Simulation summary

rev-vdW-DF2 gives a neutral H interstitial defect (H_i) in Mo2STe3 in #156 (24 atoms per supercell, pure elements as reference) a defect formation energy of 0.4 eV.
r2SCAN gives a (001) slab of fcc Yb (t_film = 5.4 Å) a surface energy of 0.5 J/m².
MACE-MPA-0 (machine-learned potential) gives LaSn4 in #63 a volume of 28 Å³ per atom.
MACE-MPA-0 (machine-learned potential) predicts that a (010) slab of ScMnAu4 in #12 (t_film = 3.6 Å) has a surface energy of 1.1 J/m².
LDA predicts that B2 MgAu in #221 has a density of states within about 0.4 eV of the Fermi level of 0.269 states/eV per atom.
PBE gives Co3Ag in #221 an energy of formation of 0.4 eV per atom.
PBE predicts that a (100) slab of NaGeNO in #29 (t_film = 8.4 Å) has an electron affinity of 3.3 eV.
r2SCAN predicts that a (0001) slab of D019 YAl3 (t_film = 9.1 Å) has a work function of 3.9 eV.
PBEsol predicts that the (100) surface of BaAg2As2 in I4/mmm (9.0 Å film) has a work function of 3.5 eV.
LDA predicts that a free-standing 2D crystal of ZrSeTe in #156 (1-layer) has a density of states within about 0.2 eV of the Fermi level of 0.290 states/eV per atom.
PBE gives a (010) slab of SnSiO4 in #65 (t_film = 9.8 Å) an electron affinity of 5.7 eV.
HSE06@PBE gives a neutral Se monovacancy (V_Se) in Cd2Zn2S3Se in #156 (supercell size: 32 atoms) a computed widest gap near the Fermi level of 1.995 eV and a computed gap between filled and empty levels of 1.995 eV.